{"compound": "thermal Ir ALD (precursor: Ir(COD)Cp, reactant: H₂O, substrate: Ir(211))", "system": "doses: 10 Pa for 2 s then 100 Pa for 10 s, with 5 s purges, cod: 1,5-cyclooctadiene", "method": "a mean-field microkinetic model on r2SCAN+rVV10//rev-vdW-DF2 (worse than guessing on published processes)", "remark": "this model missed its lab check; every site acts as a step edge in the model; the precursor already loosens a ligand as it lands; the model has no sink for the precursor's carbon, so any that stays limits growth; self-limited growth", "net growth per cycle of iridium at a deposition temperature of 300 °C [atoms/nm²]": 0.57}